Task: estimate the r2SCAN, from the optical spectrum result for SrCaPd₂ (Fm-3m).
Answer: plasma energy of the free electrons 3.96 eV

Task: estimate the r2SCAN, from the optical spectrum result for Li6NiZn2Si3 (Imm2).
Answer: plasma energy of the free electrons 5.06 eV

Task: estimate the r2SCAN, from the optical spectrum result for Lu₄S₅ (I4/m).
Answer: plasma energy of the free electrons 4.35 eV

Q: What does r2SCAN+rVV10, from the optical spectrum give for Cs₃PtAu₂ (P6₃/mmc)?
A: The plasma energy of the free electrons is 3.32 eV.

Task: estimate the r2SCAN, from the optical spectrum result for fluorite-type PtGa₂.
Answer: plasma energy of the free electrons 8.47 eV

Q: What does PBEsol, from the optical spectrum give for LiHf₂Rh₃ (P-3m1) (wavelength: 633, thickness: 10)?
A: The plasma energy of the free electrons is 4.20 eV.

Task: estimate the r2SCAN+rVV10, from the optical spectrum result for HfCuSi₂ (P4/nmm).
Answer: plasma energy of the free electrons 4.57 eV

Task: estimate the r2SCAN, from the optical spectrum result for Pt₄In₄Al (R-3m).
Answer: plasma energy of the free electrons 6.43 eV

Q: What does r2SCAN, from the optical spectrum give for MnP-type iridium monosilicide (Pnma) (wavelength: 633, thickness: 10)?
A: The plasma energy of the free electrons is 3.81 eV.

Task: estimate the r2SCAN+rVV10, from the optical spectrum result for Li4RhH4 (I4/m).
Answer: plasma energy of the free electrons 4.05 eV

Q: What does PBEsol, from the optical spectrum give for K₃BaMgSi (P4/nmm) (wavelength: 633, thickness: 10)?
A: The plasma energy of the free electrons is 2.95 eV.

Task: estimate the r2SCAN, from the optical spectrum result for CaIn₇Sn (Fmm2).
Answer: plasma energy of the free electrons 5.78 eV